Calculated properties

According to r²SCAN+rVV10, a single W adatom on W(100) (remark: probably depends on the cell's size; the slab's magnetism may be an artefact) has a distance to the closest W atom at the transition state for the easiest surface hop of 2.37 angstrom, a transition-state height above the clean surface's topmost atom, for the lowest-barrier hop of 0.89 angstrom, a Bader charge at the transition state for the most favourable hop of -0.30 e and a magnitude of the adatom's Hirshfeld spin moment at the transition state of the lowest-barrier hop of 0.02 μ_B.
At the r²SCAN+rVV10 level, a single Ir adatom on bare W-terminated WC(0001) shows a distance to the closest W atom at the transition state for the easiest surface hop of 2.41 angstrom, a transition-state height above the clean surface's topmost atom, for the lowest-barrier hop of 1.88 angstrom, a Bader charge at the transition state for the most favourable hop of -0.91 e and a magnitude of the adatom's Hirshfeld spin moment at the transition state of the lowest-barrier hop of 0.49 μ_B.